Computed values

* Co5NiTe8 (F-43m): MACE-MPA-0 (machine-learned potential) lowest optical phonon at the zone centre (negative if imaginary) 83.33 cm⁻¹
* Al2As2Ga3N3 (C2), +3% biaxial strain parallel to (001): HSE12 theoretical smallest direct gap 2.139 eV